[PET-OMAD-S (machine-learned potential)] ordered Mg0.5Zn0.5Te in P-4m2, +0.5% biaxial strain parallel to (001): strain energy = 0.216 meV/atom, average in-plane normal stress (+ tensile, − compressive) = 0.224 GPa
[PET-OMat-S+D3(BJ) (machine-learned potential)] brucite MgH2O2, +2% biaxial strain parallel to (0001): strain energy = 3.919 meV/atom, average in-plane normal stress (+ tensile, − compressive) = 3.832 GPa
[GFN1-xTB (tight binding)] ordered Ge0.75Si0.25 in P-4m2, -1.5% biaxial strain parallel to (001): strain energy = 3.828 meV/atom, average in-plane normal stress (+ tensile, − compressive) = -1.740 GPa
[PBEsol+D3(BJ)] AlBAs2 in R3m, +0.8% biaxial strain parallel to (0001): strain energy = 1.220 meV/atom, average in-plane normal stress (+ tensile, − compressive) = 1.501 GPa
[CHGNet 0.3.0+D3(BJ) (machine-learned potential)] zinc-blende GaAs in F-43m, +3% biaxial strain in the (001) plane: strain energy = 2.712 meV/atom, average in-plane normal stress (+ tensile, − compressive) = 0.471 GPa
[GFN1-xTB (tight binding)] rutile-type ruthenium oxide, +3% biaxial strain parallel to (001): strain energy = 17.36 meV/atom, average in-plane normal stress (+ tensile, − compressive) = 7.326 GPa
[EAM (force field)] Zr2Ag in I4/mmm, (001) biaxial strain, ε∥ = +1.5%, ε⊥ = 0 (remark: doubtful: it relaxed to a cell whose proportions differ from the given one's by over 8%): strain energy = 6.846 meV/atom, average in-plane normal stress (+ tensile, − compressive) = 3.325 GPa
[GGA-PBEsol] TiSiC2 in P-4m2, (110) biaxial strain, ε∥ = -3%, ε⊥ = 0: strain energy = 29.78 meV/atom, average in-plane normal stress (+ tensile, − compressive) = -14.27 GPa
[r²SCAN] GaBPSb in P3m1, +4.5% biaxial strain parallel to (0001): strain energy = 52.04 meV/atom, average in-plane normal stress (+ tensile, − compressive) = 8.816 GPa
[MACE-MPA-0 (machine-learned potential)] ordered Sc0.5Ga0.5N in P3m1, +1% biaxial strain parallel to (0001): strain energy = 1.402 meV/atom, average in-plane normal stress (+ tensile, − compressive) = 1.683 GPa
[PBE+D3(BJ)] rutile GeO2 in P42/mnm, -2.4% biaxial strain in the (001) plane: strain energy = 13.30 meV/atom, average in-plane normal stress (+ tensile, − compressive) = -9.368 GPa
[rigid-ion Morse (force field)] tetragonal zirconium oxide, +2% biaxial strain parallel to (001) (remark: doubtful): strain energy = 19.65 meV/atom, average in-plane normal stress (+ tensile, − compressive) = 13.80 GPa
[rSCAN] zinc blende beryllium sulphide, under uniaxial strain of +1% in the [110] direction: strain energy = 0.716 meV/atom, σ (uniaxial, tension positive) = 1.716 GPa
[r²SCAN] potassium tantalum oxide in Pm-3m, -4.5% [001] uniaxial strain, lateral dimensions fixed: strain energy = 44.68 meV/atom, σ (uniaxial, tension positive) = -26.54 GPa
[PET-OMat-S (machine-learned potential)] rock salt lutetium monosulfide in Fm-3m, (001) biaxial strain, ε∥ = +1.5%, ε⊥ = 0: strain energy = 6.130 meV/atom, average in-plane normal stress (+ tensile, − compressive) = 3.253 GPa
[GFN1-xTB (tight binding)] 3C-carborundum, under uniaxial strain of +4.5% in the [111] direction: strain energy = 27.66 meV/atom, σ (uniaxial, tension positive) = 17.16 GPa